According to HSE06 + SOC, ScAuSi [P-6m2, #187] has an intrinsic electron or hole concentration at room temperature of 2.5e+20 cm⁻³, an intrinsic electron or hole concentration at 600 K of 2.9e+20 cm⁻³ and an intrinsic electron or hole concentration at 900 K of 3.6e+20 cm⁻³. At the r2SCAN meta-GGA level, κ-Ga2O3 [Pna21, #33] shows a total (electronic + ionic) dielectric constant of 17.1. Measurements on Ga2O3 (β, monoclinic, C2/m) find a static permittivity of 10. According to r2SCAN meta-GGA, Pm2O3 [P-3m1] (remark: 4f levels left out) has a ΔE_hull of 11 meV per atom and a calculated density of 7.45 g/cc. In the lab, it shows a density of 7.49 g/cm³ (A-form (hexagonal)). According to r2SCAN meta-GGA, spinel Sn3N4 [Fd-3m] has a frequency of the strongest IR mode of 419 cm⁻¹, an integrated intensity of the strongest infrared absorption band of 6410 km/mol, a total infrared intensity of 9137 km/mol and a highest longitudinal-optic (LO) polar mode frequency of 704 cm⁻¹.